DFT results

MACE-MPA-0 (machine-learned potential) predicts that NbO2 (Pbca) has an energy relative to the I41/a phase of 55.52 meV/atom.